Computed values

At the DFT-r2SCAN level, Au<sub>4</sub>Y<sub>3</sub>Zn<sub>2</sub> in Amm2 shows a plasma energy ħω_p of 4.34 eV, a Fermi-surface rms average of v<sub>F</sub> of 5.17 ×10⁵ m/s, a ρ<sub>0</sub> × λ of 14.5 ×10⁻¹⁶ Ω m², a lowest plasma frequency ω<sub>p</sub> of 3.79 eV, a max. plasma freq. of 5.03 eV and a product of bulk resistivity and mean free path (ρ<sub>0λ</sub>) along the optimal axis of 9.61 ×10⁻¹⁶ Ω m².
According to r2SCAN+rVV10, Ba<sub>5</sub>N<sub>5</sub>V in C2/m has a plasma energy ħω_p of 0.34 eV, a Fermi-surface rms average of v<sub>F</sub> of 1.43 ×10⁵ m/s, a ρ<sub>0</sub> × λ of 708 ×10⁻¹⁶ Ω m², a lowest plasma frequency ω<sub>p</sub> of 0.14 eV, a max. plasma freq. of 0.54 eV and a product of bulk resistivity and mean free path (ρ<sub>0λ</sub>) along the optimal axis of 296 ×10⁻¹⁶ Ω m².
At the DFT-r2SCAN level, Pt<sub>4</sub>RuW in C2/m shows a plasma energy ħω_p of 4.28 eV, a Fermi-surface rms average of v<sub>F</sub> of 3.54 ×10⁵ m/s, a ρ<sub>0</sub> × λ of 10.4 ×10⁻¹⁶ Ω m², a lowest plasma frequency ω<sub>p</sub> of 3.93 eV, a max. plasma freq. of 4.50 eV and a product of bulk resistivity and mean free path (ρ<sub>0λ</sub>) along the optimal axis of 9.63 ×10⁻¹⁶ Ω m².
At the DFT-r2SCAN level, C<sub>3</sub>Ge<sub>3</sub>Mo<sub>2</sub>Ti<sub>4</sub> in C2/c shows a plasma energy ħω_p of 3.45 eV, a Fermi-surface rms average of v<sub>F</sub> of 3.55 ×10⁵ m/s, a ρ<sub>0</sub> × λ of 16.0 ×10⁻¹⁶ Ω m², a lowest plasma frequency ω<sub>p</sub> of 2.19 eV, a max. plasma freq. of 4.08 eV and a product of bulk resistivity and mean free path (ρ<sub>0λ</sub>) along the optimal axis of 11.5 ×10⁻¹⁶ Ω m².
At the DFT-r2SCAN level, Fe<sub>3</sub>Ga<sub>4</sub>Zr<sub>2</sub> in Fmmm shows a plasma energy ħω_p of 3.65 eV, a Fermi-surface rms average of v<sub>F</sub> of 4.79 ×10⁵ m/s, a ρ<sub>0</sub> × λ of 18.7 ×10⁻¹⁶ Ω m², a lowest plasma frequency ω<sub>p</sub> of 2.89 eV, a max. plasma freq. of 4.00 eV and a product of bulk resistivity and mean free path (ρ<sub>0λ</sub>) along the optimal axis of 15.6 ×10⁻¹⁶ Ω m².
At the DFT-r2SCAN level, La<sub>2</sub>ScZn in Imm2 shows a plasma energy ħω_p of 2.37 eV, a Fermi-surface rms average of v<sub>F</sub> of 2.39 ×10⁵ m/s, a ρ<sub>0</sub> × λ of 22.4 ×10⁻¹⁶ Ω m², a lowest plasma frequency ω<sub>p</sub> of 1.88 eV, a max. plasma freq. of 2.76 eV and a product of bulk resistivity and mean free path (ρ<sub>0λ</sub>) along the optimal axis of 16.9 ×10⁻¹⁶ Ω m².
According to DFT-r2SCAN, BaCoGa<sub>2</sub>Zn in P4/mmm has a plasma energy ħω_p of 2.44 eV, a Fermi-surface rms average of v<sub>F</sub> of 4.00 ×10⁵ m/s, a ρ<sub>0</sub> × λ of 35.6 ×10⁻¹⁶ Ω m², a lowest plasma frequency ω<sub>p</sub> of 2.27 eV, a max. plasma freq. of 2.52 eV and a product of bulk resistivity and mean free path (ρ<sub>0λ</sub>) along the optimal axis of 33.7 ×10⁻¹⁶ Ω m².
At the DFT-r2SCAN level, Ag<sub>4</sub>Al<sub>4</sub>Y<sub>3</sub> in Immm shows a plasma energy ħω_p of 3.95 eV, a Fermi-surface rms average of v<sub>F</sub> of 5.07 ×10⁵ m/s, a ρ<sub>0</sub> × λ of 17.6 ×10⁻¹⁶ Ω m², a lowest plasma frequency ω<sub>p</sub> of 2.49 eV, a max. plasma freq. of 5.29 eV and a product of bulk resistivity and mean free path (ρ<sub>0λ</sub>) along the optimal axis of 10.6 ×10⁻¹⁶ Ω m².